{"formula": "B33 HfNi", "sg": "Cmcm, no. 63", "xc": "r2SCAN", "V/N [A^3/atom]": 16.0}